Simulation summary

formula  symmetry  case  functional  remark  result
Al2Sc  Fd-3m  antisite disorder, long-range order parameter 0.01, where 1 is ordered and 0 random  GGA-PBEsol  the lattice partly rebuilt itself on relaxing; a cell changed shape, which a film might not allow  typical dNN(Sc–Sc) 3.11 angstrom; typical dNN(Sc→Al) 2.81 angstrom; typical dNN(Al–Al) 2.64 angstrom
MoO2Cl2 on AlN(10-10) with every top Al capped by one NH2 and every top N capped by one H  -  non-dissociative adsorption, θ = 1.08 nm⁻²  HSE06-D3//r²SCAN+rVV10  not checked against measurements  energy of adsorption, negative when adsorption is favorable -1.83 eV